Simulation summary

Q: What does r2SCAN+rVV10 give for the tetragonal Ni$_2$BaAs$_2$(1 0 3) surface in I4/mmm, No. 139 (without spin polarization)?
A: The surface energy per unit area is 0.78 J m-2.

Task: estimate the DFT-PBE result for the Ru$_4$LaRbAs$_4$(0 0 1) surface in P4/mmm, No. 123 (another termination).
Answer: surface energy per unit area 0.43 J m-2

Q: What does VASP (PBEsol) give for crystalline ScPt (B$_2$) at Pt-richness level 0.9?
A: The percentage of {100} facets is 0.00613 %, the proportion of the predominant facets is 98.8 % and the mean electron work function is 3.70 eV.

Task: estimate the DFT-r2SCAN result for a neutral Ag-site vacancy (VAg) in Ag$_2$Si$_2$O$_5$ in Pc, No. 7 (in the silver-rich limit).
Answer: ΔE$_f$ 0.91 eV

Q: What does HSE with spin-orbit coupling, exact exchange interpolated by composition give for Ga3InAs4 at +1.2% strain?
A: The valley offset ΔE from Γ to the lower of X and L is 0.581 eV.

Q: What does r2SCAN+rVV10 give for TlOsSc$_2$ in Fm$\bar{3}$m, No. 225?
A: The formation enthalpy is -0.31 eV per atom.

Task: estimate the r2SCAN+rVV10 result for barium carbodiimide in Pa$\bar{3}$, No. 205.
Answer: total magnetic moment per atom 0.00 μB per atom

Q: What does VASP (PBEsol with hybrid band edges) give for Be-doped (10^17.9 cm⁻³) GaAs alloyed with 5% GaP and grown at 1000 °C with an anion share of 0.7?
A: The decimal logarithm of the hole number density per cubic centimetre is 17.83, the acceptor depth is 0.0211 eV and the dopant supersaturation is -1.29 eV.

Q: What does DFT (LDA) give for the Pd$_4$SrLi(1 3 0) surface in Cmmm, No. 65?
A: The surface energy per unit area is 1.30 J m-2.

Q: What does DFT-r2SCAN give for Nb$_2$CsS$_4$ in P$\bar{6}$m2, No. 187?
A: The calculated band gap is 0.00 eV.

Q: What does the study of a defect (r2SCAN+rVV10, against HSE06's band edges) give for H in an interstitial position ($\mathrm{H_{i}}$) in HgMgO$_2$ in R$\bar{3}$m, No. 166?
A: The formation energy of the defect with the Fermi level at mid-gap, under growth conditions that favour it is 0.89 eV.

Task: estimate the DFT-r2SCAN result for H in an interstitial position ($\mathrm{H_{i}}$) in Al$_6$NdLa in P$\bar{6}$m2, No. 187 (remark: 4f moments left out).
Answer: binding energy E$_b$ of one inserted H atom 0.09 eV, ΔV$_{rel}$(H_i) 0.3 Å^3 and net cell magnetic moment change ΔM for one added H atom 0.00 Bohr magnetons

Q: What does DFT-r2SCAN give for PtSiS in P2$_1$3, No. 198?
A: The shear modulus G is 92 GPa and the modulus of elasticity in tension is 232 GPa.

Task: estimate the DFT-r2SCAN result for scheelite-type silver pertechnetate.
Answer: calculated band gap 1.73 eV

Q: What does r2SCAN+rVV10 give for MgPb$_2$TeO$_6$ in R$\bar{3}$, No. 148?
A: The theoretical density is 8.71 g cm⁻³, the decomposition energy ΔE$_d$ (compound minus competing phases) is -15 meV atom⁻¹ and the cohesive energy of the solid is 4.45 eV per atom.

Q: What does DFT-PBEsol give for a cation-initiated GaInPSb-on-InAs heterostructure containing P–Ga atom pairs, with the substrate under −1% strain?
A: The magnitude of the barrier strain is 0.658 %.

Task: estimate the DFT-PBE result for Sn$_2$Au$_7$Ba$_2$Cs$_2$ in R$\bar{3}$m, No. 166.
Answer: total magnetic moment per atom 0.00 μB per atom

Task: estimate the DFT-r2SCAN result for Ca$_2$GeSiN$_4$ in I$\bar{4}$, No. 82.
Answer: total magnetic moment per atom 0.00 μB per atom

Task: estimate the PET-MAD corrected by r2SCAN, by classical dynamics result for BaNaH$_3$ in Pnma, No. 62 (element: H, temperature: 600, vacancies: 2) (remark: the mean slope of a curved Arrhenius plot).
Answer: activation energy for H diffusion with 2% H vacancies from MD with a DFT-corrected potential 0.28 eV

Q: What does r2SCAN+rVV10 give for the Cu$_3$Rb$_3$Sb$_2$(0001) surface in R$\bar{3}$m, No. 166?
A: The semilocal ionisation potential IP = E$_{vac}$ − E$_V$ is 2.85 eV and the semilocal electron affinity χ = E$_{vac}$ − E$_C$ is 1.39 eV.

Q: What does DFT-r2SCAN give for ErNi2Si2 in P4/nmm (remark: 4f moments left out)?
A: The total magnetic moment per atom is 0.00 μB per atom.

Task: estimate the DFT-r2SCAN result for spinel magnesium indate in Fd$\bar{3}$m, No. 227.
Answer: volume per atom 12.8 Å³ per atom

Task: estimate the DFT-r2SCAN result for the La$_2$NaH$_2$S$_2$(01$\bar{1}$5) surface in R$\bar{3}$m, No. 166.
Answer: E$_{vac}$ − E$_F$ 2.84 eV

Task: estimate the DFT-r2SCAN result for HoIrGa in Pnma (remark: 4f levels left out).
Answer: calculated band gap 0.00 eV